compound; symmetry; case; theory; remark; result
VCo3; Pm-3m; Zr substituting for V, 1 in 8; BEEF-vdW; -; substitution energy 0.22 eV
ScRhAu2; I4/mmm; (100) surface, 3.9 Å film; HSE12; doubtful; density of states within about 0.2 eV of the Fermi level 0.257 states/eV per atom
UO3; P212121; (100) surface, 13.0 Å film; DFT-PBEsol; -; ionization energy 6.98 eV
CsKNiCl5; Imm2; -; SevenNet-l3i5+D3(BJ) (machine-learned potential); -; formation energy -1.27 eV/atom